Computed values

| Compound | Case | Theory | Remark | Result |
|---|---|---|---|---|
| solution-phase reaction H2SO4 + Hf(OH)3(OHf(OH)3) = S(O)2(OH)(OHf(OH)3) + Hf(OH)4 (forward direction, solvent: water) | undissociated molecules at 1 mol/L in pure water, no explicit solvent | ωB97M-V/C-PCM//B3LYP-D4 | checked against only a few measurements | Gibbs free energy of reaction at 25 °C 9.6 kJ/mol |
| N vacancy close to the Si3N4/GaN interface for the two polar orientations of GaN | 4.0 Å into the amorphous Si3N4 from interface 2, the N face, (000-1), of GaN against Si3N4, at a site bonded to 3 Si | r2SCAN meta-GGA | one site in one model; not converged with the cell's size; the same calculation in HSE06 missed its lab check | U_eff (q = +2) -1.03 eV |
| amorphous In-Zn oxide (In:Zn = 2:1) | In atom (bonded to 6 O; 3.68 Å from the defect) at an O vacancy holding two H (charge 0; as two H on metals; the missing O was bonded to 4 In; nearest metals In at 2.1 Å, In at 2.2 Å, In at 2.7 Å, In at 3.0 Å and In at 3.5 Å) | r2SCAN meta-GGA | such values missed their lab check, which had only other elements; a learned potential made the glass; the structure isn't a minimum in HSE06 | quadrupole coupling constant C_Q of ¹¹⁵In -75 MHz; EFG asymmetry parameter η 0.67 |
| perovskite modification of CaTiO3 | (111) film at 0% biaxial strain, space group Pnma, pseudocubic axes a ≤ b ≤ c | DFT-LDA | not checked against measurements; functionals disagree on whether it's polar | polarization estimated from nominal ionic charges 0.0 μC cm⁻² |
| amorphous In-Ga-Zn oxide (In:Ga:Zn = 4:1:1) | O atom (bonded to 3 In at 2.02 to 2.23 Å), defect-free, quenched sample 1 | LAK on r²SCAN geometries | such values missed their lab check; a learned potential made the glass | ¹⁷O quadrupolar coupling constant C_Q 5.19 MHz |
| tin in place of an tantalum atom in amorphous Ta75Si25 | mean over sites | PBEsol on r²SCAN geometries | not checked against measurements; a learned potential made the glass; some hops end in hardly any well; only 2 sites gave a value; sites were chosen for an easy hop of the host's atom | jump barrier into an adjacent tantalum vacancy 0.39 eV; activation energy of the vacancy hop relative to that of Ta itself (difference in barriers minus vacancy binding) -0.27 eV |
| 12.5 cat.% Y + 6.25 cat.% Ge co-doped tetragonal ZrO2 (P42/nmc) with compensating O vacancies on 3.12% of O sites | stress-free, one quasi-random Zr26Y4Ge2O62 cell | HSE06 hybrid DFT | not checked against measurements; the tetragonal cell is distorted, and is tetragonal only on average | ε∞ (mean) 4.52 |
| CH3O(ads) → HCHO(ads) + H(ads) on the Mo(110) surface | - | harmonic transition-state theory on r²SCAN+rVV10//rev-vdW-DF2 | the same calculation in rev-vdW-DF2 missed its lab check on barriers | decadic logarithm of the forward rate coefficient in s⁻¹ at 200 °C 5.0; decadic logarithm of the forward rate coefficient in s⁻¹ at 300 °C 6.3; decadic logarithm of the forward rate coefficient in s⁻¹ at 400 °C 7.3; log10(k_rev/s⁻¹) at 300 °C, per site at unit coverages 2.6 |
| single Ta atom on freestanding 1H-NbS2 monolayer with one S vacancy in the top S layer | - | RPBE on rev-vdW-DF2 geometries | the same calculation in r2SCAN+rVV10 missed its lab check | −ΔE_ads at the most stable site, relative to the free atom 6.54 eV; ETS − E_free atom for penetration through the sheet -4.80 eV; ΔE_min (ref. adatom on pristine sheet) 0.44 eV; ΔETS for passing through the sheet (ref. adatom on pristine sheet) 2.18 eV |
| single Co atom on unsupported graphene with a six-carbon hole (one ring) functionalized with F, one per rim atom on all 6 rim atoms | - | r²SCAN+rVV10 | this method missed its lab check | ETS − E_free atom for penetration through the sheet -0.35 eV; formation energy of the pass-through transition state, referenced to bulk Co 4.55 eV; ΔETS for passing through the sheet (ref. adatom on pristine sheet) 0.47 eV |
| clean monoclinic ZrO2(-111) surface | C atom (in C5HF6O2; bonded to H and 2 C) of reacted hexafluoroacetylacetone (enol) (split into C5HF6O2 (on Zr) and H (on O)), coverage 0.75 per nm² | HSE06 ΔSCF on r²SCAN+rVV10 geometries | not checked against measurements; other products may be lower | C 1s XPS chemical shift with respect to gaseous hfacH (C bonded to H and 2 C) -1.47 eV |
| TiN(111), with a full layer of O in the places of the next N, and H on one O in three | reaction Mo(CO)6 → Mo(CO)5* + CO, 0.93 nm² cell | rev-vdW-DF2//r²SCAN+rVV10 | r2SCAN+rVV10 missed its lab check on barriers; the saddle may be that of another motion | activation barrier from the adsorbed state 1.37 eV; ETS − E(separated reactants) 0.92 eV |
| fluorinated anatase TiO2(101) at 10.3 F/nm² | reaction Ti(hfac)* + F* + Hhfac(g) → Ti(hfac)2* + HF(g) at a top Ti atom (originally bonded to 4 O and 2 F), 1.16 nm² cell | HSE06-D3(BJ)//r²SCAN+rVV10 | not checked against measurements; a state may be metastable; crowded by its periodic images | reaction energy of ligand uptake 1.11 eV |
| bare Si(100), with buckled dimers (p(2×2)) | band of the symmetric Si-C stretch of CH3 bonded to Si (one mode per cell) at the reacting site after the step SiMe3Cl → SiMe3* + Cl*, 1.2 nm² cell | DFT (PBEsol) | the product may have lower forms | average interatomic distance in the bonds that stretch 1.877 Å |
| pseudomorphic Ru film on monolayer MoS2 | - | r²SCAN+rVV10 | this method missed its lab check on wetting | formation energy per atom of monolayer 1 relative to the unstrained bulk metal (negative = wetting) 2.45 eV; ΔE per atom for adding monolayer 2 from unstrained bulk metal 0.95 eV; ΔE per atom for adding monolayer 3 from unstrained bulk metal 0.87 eV; areal energy cost of depositing the first monolayer from the bulk metal (negative if favorable) 4.50 J m-2; −E_ads per atom for the first monolayer, relative to free atoms (positive = bound) 4.22 eV |
| P21/c monoclinic phase of ZrO2 with Ti dopants occupying 6.25% of cation sites | clamped to the polar phase's (001) plane at +3% biaxial strain, in its own lowest orientation, one quasi-random Zr30Ti2O64 cell | r2SCAN meta-GGA | not checked against measurements | shortest pseudocubic lattice parameter 5.105 Å; intermediate pseudocubic lattice constant 5.204 Å; max(apc, bpc, cpc) 5.446 Å |
| Y-doped wurtzite Ga0.75Sc0.25N with Y on 8.33% of cation sites | stress-free, one quasi-random Ga32Sc12Y4N48 cell | DFT-LDA | not checked against measurements | lattice parameter a 3.298 Å; c-axis lattice constant 5.147 Å |
| Sb-doped wurtzite GaN with Sb on 8.33% of cation sites | stress-free, one quasi-random Ga44Sb4N48 cell | r²SCAN+rVV10 | - | calculated density 6.228 g cm⁻³; effective polar-mode frequency perpendicular to the c-axis 465 1/cm; ω_eff,∥ of the polar phonons (∥ c) 455 1/cm |
| oxidation of the Si–Ge bond in the SiGe cluster model Si(GeH3)F2-GeH3 by HO2⁻ in water | 3 further explicit waters, etchant at 1 mol/L, an alternative to the lowest path found, multistep oxidation | ωB97M-V/SMD//B3LYP-D4 | this method missed its lab check; rough, as a constrained structure stands in for a saddle; ωB97M-V's barriers for Ge and SiGe are far above those from measured etch rates | ΔG‡(25 °C, largest rise from reactants or any earlier minimum) 62.5 kJ/mol |
| clean Cu(111) | reaction Ru(tmm)(CO)3 → Ru(tmm)(CO)2* + CO* (Ru(tmm)(CO)3 = tricarbonyl(trimethylenemethane)ruthenium) at a full inhibitor layer of benzenethiol (bound by PhSH → C6H5S* + ½ H2; 5.4 per nm²), 1.48 nm² cell, gas at 10 Pa | transition-state theory on optB88-vdW//r²SCAN+rVV10 | not checked against measurements; a surface atom is drawn up, over an unknown barrier; from a constrained structure, not a true saddle; with estimated vibrations | activation energy of the reaction from the adsorbed state, from the local Arrhenius slope at 250 °C 2.65 eV; lg(k/s⁻¹) for the reaction starting from the adsorbed state, 250 °C -12.5; log10 of the reactive sticking probability at 250 °C -25.9 |
| Al2O3/Al0.25Ga0.75N(0001) stack | O atom (bonded to 3 Al at 1.78 to 2.00 Å; 6.4 Å from the defect's centre; 5.0 Å into the amorphous Al2O3 from the interface at the Ga face (0001) of Al0.25Ga0.75N) at an O vacancy (charge 0; 3.2 Å into the amorphous Al2O3 from the interface at the N face (000-1) of Al0.25Ga0.75N) in a stack | PBEsol ΔSCF on HSE06 geometries | atoms' shifts narrowly missed their lab check; one small model of the interface; the glass has partly ordered | O 1s core-level shift relative to the same atom in the defect-free structure 0.00 eV; initial-state component of the O 1s CLS vs. the same atom in the defect-free cell 0.01 eV; ΔEB^final(O 1s), screening term only, vs. the same atom without the defect -0.01 eV |
| GaN(10-10), with one F on each top Ga and one H on each top N | etch step *NH + HCl(g) → Cl (on 1 Ga) + *NH-H (HCl splitting its H-Cl bond), 0.99 nm² cell | r²SCAN+rVV10 | - | zero-point energy correction to the barrier relative to the adsorbed reactant -0.06 eV; zero-point vibrational energy (ZPVE) contribution to the transition state energy relative to isolated reactants -0.02 eV; zero-point vibrational energy (ZPVE) correction to the pre-reaction adsorption energy 0.04 eV; ΔE_ZPE for forming the product from the separated reactants 0.16 eV |
| clean W(110) | reaction Hf(NO3)4 → HfN4O12* (with its ring open) at a full inhibitor layer of acetic acid (bound by AcOH → C2H3O2* + ½ H2; 7.4 per nm²), less one molecule per cell,, 1.48 nm² cell, gas at 10 Pa | transition-state theory on r²SCAN+rVV10 | not checked against measurements; a higher saddle may lie on the way; an unconfirmed saddle; the adsorbed precursor is ionized, so this holds only at about one per cell; the inhibitors move aside, over an unknown barrier; with estimated vibrations | log10 of the site-normalized net reaction rate in s⁻¹ at 150 °C, with competing channels neglected 4.1; log10 of the site-normalized net reaction rate in s⁻¹ at 250 °C, with competing channels neglected 4.0; log10 of the site-normalized net reaction rate in s⁻¹ at 350 °C, with competing channels neglected 4.0 |
| EtOH adsorbed on fluorinated wurtzite ZnO(10-10), with 11.9 F per nm² | coverage 0.75 per nm², intact | ωB97M-V//r²SCAN+rVV10 | not checked against measurements; the surface is metastable, as it has a lower form | adsorbate binding energy Eb (more negative = stronger binding) -1.03 eV |
| α-alumina | Cu at the Al position, charge -2, atom: O with 3 Al at 1.78 to 1.86 Å, 2.5 Å from the defect | HSE06 ΔSCF on r²SCAN geometries | such values missed their lab check | O 1s core-level shift relative to the perfect crystal -1.73 eV |
| C on an interstitial site of the asymmetric 53° grain boundary (12,-10,-2,3)/(-4,-6,10,13) of hcp Ru | site ranked 1 of 123 from the most stable by a learned potential, 0.77 solute atoms per nm² | r²SCAN + Landauer transport | this method missed its lab check on pure metals' clean boundaries | segregation-induced change in GB specific resistance -0.006 fΩ m²; areal resistance 0.781 fΩ m²; mean backscattering probability for electrons from the (12 -10 -2 3) grain 51.7 %; mean backscattering probability for electrons from the (-4 -6 10 13) grain 58.9 %; areal Landauer conductance 0.7083 ×10¹⁵ S/m² |
| gas-phase dissociation InMe3(thf)⁺ → InMe2(thf) + CH3⁺ | thf: tetrahydrofuran | ωB97M-V//ωB97X-D3(BJ) | not checked against measurements | dissociation energy (T = 0 K) 5.31 eV |
| MoO2Cl2 adsorbed on bare bixbyite Y2O3(111) | coverage 0.52 per nm², intact | r²SCAN+rVV10 | not checked against measurements; partly dissociated, with a bond stretched by over 18%; at best metastable, as a reacted form is lower in r2SCAN+rVV10 | adsorbate binding energy Eb (more negative = stronger binding) -3.36 eV |
| SiOCH model surface of methylated a-SiO2 (2.8 Si-CH3/nm², 1.4 OH/nm²) | reaction O-H* + Ru(EtCp)2 → O-Ru(EtCp)* + EtCpH (Ru(EtCp)2 = bis(ethylcyclopentadienyl)ruthenium) at a full inhibitor layer of HCOOH (bound by HCOOH + OH* → CHO2* + H2O; 1.4 per nm²), less one molecule per cell,, 1.45 nm² cell | r²SCAN+rVV10 | one patch of a glass that a learned potential made; the slab may have a lower form | partial charge of the reacting O atom at the transition state from Bader analysis -1.45 e; partial charge of the reacting H atom at the transition state from Bader analysis 0.42 e; partial charge of the reacting Ru atom at the transition state from Bader analysis 0.81 e; partial charge of the reacting C atom at the transition state from Bader analysis -0.18 e |
| the gas-phase reaction SnCl3(NiPr2) → SnCl3(NHiPr) + propene | - | ωB97M(2)//PBE0-D3(BJ) | not checked against measurements | ΔH‡ (298 K), one step 281.2 kJ/mol |
| V/N co-doped Hf0.5Zr0.5O2 (antipolar o-phase, Pbca, 12.5% V on cation sites, 6.25% N on anion sites) | stress-free, one quasi-random Hf14Zr14V4O60N4 cell | r²SCAN+rVV10 | not checked against measurements | shortest pseudocubic lattice parameter 4.969 Å; intermediate pseudocubic lattice constant 5.044 Å; max(apc, bpc, cpc) 5.201 Å |
| additional Mo atom in F-doped silica glass (SiOF) with 7% F | charge +1, mean over cells' lowest sites | r2SCAN meta-GGA | the glass is a bond-switching model | QTAIM charge of Mo 0.90 e; total spin moment of the cell 5 μ_B |